crystal  space group  system  method  result
GeS2  Fdd2  (010) surface, 20.7 Å film  PBEsol+D3(BJ)  EA 4.60 eV
TlInF3  I4/mmm, tetragonal  -  PBEsol  heat of formation -2.05 eV atom⁻¹